Computed values

| Compound | Symmetry | Case | Method | Result |
|---|---|---|---|---|
| Ba2HgAs2 | Cmc21, No. 36 | -2.4% biaxial strain in the (001) plane | DFT-r2SCAN | calculated Eg (direct) 0.326 eV |
| SiSSe | P21/c, No. 14 | -2% uniaxial strain along [001] | HSE06+D3 | calculated Eg (direct) 3.918 eV; optical transition energy (median) 7.754 eV; total energy per atom referenced to zero strain 1.383 meV/atom; longitudinal stress in uniaxial tension (+) or compression (−) -0.771 GPa |